When IrAl5 (R-3c) is calculated with PBEsol, the density of states within about 0.4 eV of the Fermi level is 0.412 states/eV per atom.